DFT results

We ran DFT-HSE06 on a Sb interstitial (Sb_{i}) in La3Cu3Sb4 (I-43d, no. 220) (remark: further charges may be stable) and found that its transition level ε(+3/+1) measured from the VBM is 0.03 eV, its transition level ε(+3/+1) measured down from the CBM is 0.50 eV, its transition level ε(+1/0) measured from the VBM is 0.54 eV and its donor ionization energy (+1/0) is 0.00 eV.
We ran DFT-HSE06 on a Sb interstitial (Sb_{i}) in ordered GaSb0.5P0.5 (I-42d, no. 122) and found that its transition level ε(+1/-1) measured from the VBM is 0.78 eV and its transition level ε(+1/-1) measured down from the CBM is 0.82 eV.
We ran PBE0 on Y substituting for Ge paired with P substituting for Ge (YGe–PGe) in hexagonal germanium dioxide (remark: the host may rearrange around P_Ge–Y_Ge(+2)) and found that its transition level ε(+2/+1) measured from the VBM is 0.98 eV.
When Nb substituting for Ti (NbTi) in Lu2Ti4O11 (C2/c, no. 15) (on the 8f position with (x, y, z) = (0.03, 0.48, 0.4)) is calculated with r²SCAN with HSE06 band edges, the transition level ε(+1/0) measured from the VBM is 4.05 eV and the donor ionization energy (+1/0) is 0.76 eV.
When Mn on In's site in AgIn2AsS2 (I-4m2) is calculated with DFT-HSE06, the acceptor ionization energy (0/-1) is 0.23 eV and the transition level ε(0/-1) measured down from the CBM is 0.57 eV.
We ran DFT-HSE06 on an As-on-In antisite defect (AsIn) in In2AlAs3 (I-4m2, no. 119) and found that its transition level ε(+2/+1) measured from the VBM is 0.22 eV, its transition level ε(+2/+1) measured down from the CBM is 0.90 eV, its transition level ε(+1/0) measured from the VBM is 0.60 eV and its donor ionization energy (+1/0) is 0.52 eV.
When a Te interstitial (Te_{i}) in Sr3TeS2 (Immm, no. 71) is calculated with r²SCAN+rVV10 with HSE06 band edges, the transition level ε(+1/0) measured from the VBM is 0.36 eV, the donor ionization energy (+1/0) is 2.28 eV, the transition level ε(0/-2) measured from the VBM is 2.14 eV and the transition level ε(0/-2) measured down from the CBM is 0.51 eV.
When a Co interstitial defect (Co_{i}) in a-O-Zn-Sn (20 at.% Zn and 20 at.% Sn, balance O) (site average) is calculated with DFT-HSE06 (remark: this method failed its lab check; a learned potential made the glass), the transition level ε(+3/+2) measured from the VBM is 0.96 eV and the transition level ε(+3/+2) measured down from the CBM is 1.54 eV.
We ran DD-RSH-CAM on Mg vacancy in MgGa2Se2S2 (R-3m) and found that its transition level ε(+2/0) measured from the VBM is 0.96 eV.
When P on O's site in bixbyite In2O3 (Ia-3) is calculated with r²SCAN with HSE06 band edges (remark: further charges may be stable), the transition level ε(+3/+1) measured from the VBM is 2.14 eV, the transition level ε(+3/+1) measured down from the CBM is 0.46 eV, the transition level ε(+1/0) measured from the VBM is 2.57 eV and the donor ionization energy (+1/0) is 0.03 eV.
When B vacancy in MgB9N (R-3m) (site 18h at 0.11 0.89 0.54) is calculated with DFT-HSE06, the transition level ε(-1/-2) measured from the VBM is 2.02 eV and the transition level ε(-1/-2) measured down from the CBM is 0.35 eV.
We ran DD-RSH-CAM on a Li-site vacancy (VLi) in lithium calcium germanate (Li2CaGeO4) (I-42m, no. 121) (remark: further charges may be stable) and found that its transition level ε(+1/0) measured from the VBM is 2.00 eV and its donor ionization energy (+1/0) is 6.19 eV.
When an As-on-Ga antisite defect (AsGa) in ordered GaSb0.75As0.25 (I-42m, no. 121) is calculated with DFT-HSE06 (remark: further charges may be stable), the transition level ε(+2/+1) measured from the VBM is 0.15 eV, the transition level ε(+2/+1) measured down from the CBM is 0.72 eV, the transition level ε(+1/0) measured from the VBM is 0.50 eV and the donor ionization energy (+1/0) is 0.37 eV.
We ran DFT-HSE06 on V on Pt's site in BaSm2PtO5 (P4/mbm) (remark: 4f levels left out) and found that its transition level ε(-2/-3) measured from the VBM is 3.53 eV and its transition level ε(-2/-3) measured down from the CBM is 0.37 eV.
We ran DFT-HSE06 on an O interstitial (O_{i}) in Bi2OS2 (P4/nmm, no. 129) and found that its transition level ε(+4/0) measured from the VBM is 0.45 eV, its transition level ε(+4/0) measured down from the CBM is 0.83 eV, its transition level ε(0/-2) measured from the VBM is 1.13 eV and its transition level ε(0/-2) measured down from the CBM is 0.15 eV.
We ran r²SCAN with HSE06 band edges on an O-site vacancy (VO) in barium indium niobate (Ba2InNbO6) (Fm-3m, no. 225) (remark: further charges may be stable) and found that its transition level ε(+2/0) measured from the VBM is 3.09 eV, its transition level ε(+2/0) measured down from the CBM is 2.03 eV, its transition level ε(0/-1) measured down from the CBM is 0.50 eV and its transition level ε(-1/-2) measured down from the CBM is 0.27 eV.
We ran r²SCAN with HSE06 band edges on interstitial S in MgZn3S4 (P-43m) and found that its transition level ε(0/-2) measured from the VBM is 3.03 eV and its transition level ε(0/-2) measured down from the CBM is 0.54 eV.
We ran DFT-HSE06 on In on Cu's site in CuAuIn2S4 (Fmm2) (remark: further charges may be stable) and found that its transition level ε(+2/+1) measured from the VBM is 1.65 eV, its transition level ε(+2/+1) measured down from the CBM is 0.10 eV, its transition level ε(+1/0) measured from the VBM is 1.73 eV and its donor ionization energy (+1/0) is 0.02 eV.
We ran r²SCAN with HSE06 band edges on O vacancy in Sr2V2O7 (C2/m) (site 2c at 0 0 0.5) (remark: further charges may be stable) and found that its transition level ε(+2/+1) measured from the VBM is 3.24 eV and its transition level ε(+2/+1) measured down from the CBM is 1.65 eV.
We ran DD-RSH-CAM on a H-site vacancy (VH) in C16H17N3O4 (P-1, no. 2) (atomic position 2i: 0.19, 0.44, 0.7) and found that its transition level ε(+1/0) measured from the VBM is 1.50 eV and its donor ionization energy (+1/0) is 2.40 eV.
We ran DD-RSH-CAM on an O-site vacancy (VO) in Ba2DySbO6 (Fm-3m, no. 225) (remark: further charges may be stable; 4f levels left out) and found that its transition level ε(+2/0) measured from the VBM is 3.73 eV and its transition level ε(+2/0) measured down from the CBM is 3.34 eV.
We ran DFT-HSE06 on Au substituting for Ga (AuGa) in gallium arsenide (GaAs) (remark: further charges may be stable) and found that its acceptor ionization energy (0/-1) is 0.42 eV, its transition level ε(0/-1) measured down from the CBM is 0.93 eV, its transition level ε(-1/-2) measured from the VBM is 0.87 eV and its transition level ε(-1/-2) measured down from the CBM is 0.48 eV. Experimentally, GaAs (F-43m) has a defect level above the valence band of 0.397 eV (for Au, acceptor, substitutional, DLTS).
We ran r²SCAN with HSE06 band edges on a Nb-site vacancy (VNb) in double perovskite strontium aluminum niobate and found that its transition level ε(-1/-5) measured from the VBM is 1.77 eV and its transition level ε(-1/-5) measured down from the CBM is 2.75 eV.
We ran DD-RSH-CAM on N substituting for Ge (NGe) in antifluorite magnesium germanide (Fm-3m, no. 225) (remark: further charges may be stable) and found that its transition level ε(+1/0) measured from the VBM is 0.40 eV and its donor ionization energy (+1/0) is 0.09 eV.
When a Se interstitial (Se_{i}) in ordered Mg0.5Zn0.5Se (I-42d, no. 122) is calculated with r²SCAN+rVV10 with HSE06 band edges (remark: further charges may be stable), the transition level ε(0/-2) measured from the VBM is 2.77 eV and the transition level ε(0/-2) measured down from the CBM is 0.29 eV.
When Br substituting for Se (BrSe) in Cu2TiSe3 (C2/m, no. 12) (atomic position 4i: 0.09, 0, 0.84) is calculated with DFT-HSE06 (remark: further charges may be stable), the transition level ε(+1/0) measured from the VBM is 0.43 eV and the donor ionization energy (+1/0) is 0.41 eV.
When Al on Si's site in open-framework Si (Si24) (Cmcm) (site 8f at 0 0.43 0.16) is calculated with r²SCAN with HSE06 band edges, the acceptor ionization energy (0/-1) is 0.03 eV. Measurements on Si (Fd-3m) find a defect level above the valence band of 0.069 eV (for Al, acceptor, substitutional).
We ran DFT-HSE06 on O on Sn's site in antiperovskite Ca3SnO (Pm-3m) (remark: further charges may be stable) and found that its transition level ε(+1/0) measured from the VBM is 0.30 eV and its donor ionization energy (+1/0) is 0.07 eV.
We ran DD-RSH-CAM on N substituting for S (NS) in PbFCl-type yttrium fluorosulfide and found that its transition level ε(+2/+1) measured from the VBM is 1.08 eV, its transition level ε(+2/+1) measured down from the CBM is 1.69 eV, its transition level ε(+1/-1) measured from the VBM is 1.30 eV and its transition level ε(+1/-1) measured down from the CBM is 1.47 eV.
We ran DFT-r2SCAN on a Cl interstitial defect (Cl_{i}) in a-O-La-Hf (18.2 at.% La and 18.2 at.% Hf, balance O) (site average) (remark: the same calculation in HSE06 failed its lab check; a learned potential made the glass) and found that its acceptor ionization energy (0/-1) is 0.25 eV.
When interstitial Ba in BaAgAs (P63/mmc) is calculated with r²SCAN+rVV10 with HSE06 band edges, the transition level ε(+2/+1) measured from the VBM is 0.46 eV, the transition level ε(+2/+1) measured down from the CBM is 0.23 eV, the transition level ε(+1/0) measured from the VBM is 0.66 eV and the donor ionization energy (+1/0) is 0.03 eV.
When Te on Al's site in amorphous AlN (mean over sites) is calculated with DFT-HSE06 (remark: this method failed its lab check in oxides; a learned potential made the glass), the transition level ε(+3/+1) measured from the VBM is 0.34 eV.